trigonal InGaP2 (11-20) (space group P3m1, no. 156), 8.1 Å film by HSE06@PBE -> computed energy gap 2.32 eV [experiment: bulk InGaP2 (phase not stated): band gap = 1.86 eV (lattice-matched to GaAs; varies with ordering)]
tetragonal GeSiO4 (space group P-421m, no. 113) by GLLB-SC -> computed energy gap 5.25 eV
monoclinic KSbO2 (001) (space group C2/c, no. 15), 4.6 Å film by HSE -> computed energy gap 3.33 eV
GeSc2Te4 (space group I-4m2), (100) surface, 8.7 Å film by GGA-PBEsol -> computed energy gap 0.47 eV
monoclinic HfTaSe4 (space group P2/m, no. 10) by r²SCAN+rVV10 -> computed energy gap 0.00 eV
BaPCl (space group Cc) by HSE06@PBE -> computed energy gap 1.57 eV
cubic Ag3Zn (111) (space group Pm-3m, no. 221), 6.9 Å film by GGA-PBEsol -> computed energy gap 0.00 eV
monoclinic AlIn2GaAs3P (space group Cm, no. 8) by GGA-PBEsol -> computed energy gap 0.44 eV
LiCuH2 (space group I-42d), (110) surface, 9.0 Å film by HSE -> computed energy gap 2.84 eV
tetragonal CsPbI2Cl (space group P4/mmm, no. 123) by HSE -> computed energy gap 2.10 eV
trigonal Mn9AgIr2N3 (space group P-3m1, no. 164) by PBE+rVV10L -> computed energy gap 0.00 eV
monoclinic B4N3P (010) (space group Cm, no. 8), 6.8 Å film by r²SCAN -> computed energy gap 1.62 eV